[r2SCAN with the gap of HSE06, with independent particles] Ba4Ga2O7 (P21/c, No. 14): film's extinction coefficient k at 193 nm = 0.42, film's refractive index n at 193 nm = 2.48